hybrid DFT (HSE06) run on hafnium silicate (I41/amd), substitutional N impurity at the O site complexed with a substitutional P impurity at the Si site, in its lowest form at each charge (remark: not checked against measurements) finished: defect level E(0/-2) − E_v, hydrostatic strain with ΔV/V₀ = -1.5% = 6.306 eV, defect level E(0/-2) − E_v, hydrostatic strain with ΔV/V₀ = +1.5% = 6.112 eV, (0/-2) charge transition level above the VBM at -2% biaxial strain in the (001) plane = 6.238 eV, (0/-2) charge transition level above the VBM at +2% biaxial strain in the (001) plane = 6.167 eV, (0/-2) charge transition level above the VBM at -1% strain under uniaxial stress along [100], most favorable defect orientation = 6.217 eV, (0/-2) charge transition level above the VBM at +1% strain under uniaxial stress along [100], most favorable defect orientation = 6.205 eV